First-principles data

When an O vacancy near the interface of orthorhombic Hf0.5Zr0.5O2(100) on amorphous Al2O3 (5.9 Å into the orthorhombic Hf0.5Zr0.5O2 from interface 1, at a site bonded to 1 Hf + 2 Zr) is calculated with r²SCAN (remark: one site in one model; the same calculation in HSE06 missed its lab check), the defect charge transition energy (0/-2) above the valence band edge of orthorhombic Hf0.5Zr0.5O2 is 4.22 eV. We ran HSE on O interstitial (O_i) near the interface, o-Hf0.5Zr0.5O2(100) on a-SiO2 (1.3 Å from interface 1 on the a-SiO2 side, q = 0: 1 O + 1 Si neighbours, q = -2: 1 Hf + 1 Si neighbours) (remark: one site in one model; a metastable level; this method missed its lab check) and found that its defect charge transition energy (0/-1) above the valence band edge of orthorhombic Hf0.5Zr0.5O2 is 2.82 eV, its depth of the (0/-1) trap level below the conduction band edge of orthorhombic Hf0.5Zr0.5O2 is 2.74 eV, its (0/-1) charge transition level above the VBM of amorphous SiO2 is 3.36 eV, its (0/-1) charge transition level below the CBM of amorphous SiO2 is 4.11 eV, its defect charge transition energy (-1/-2) above the valence band edge of orthorhombic Hf0.5Zr0.5O2 is 1.55 eV and its depth of the (-1/-2) trap level below the conduction band edge of orthorhombic Hf0.5Zr0.5O2 is 4.02 eV.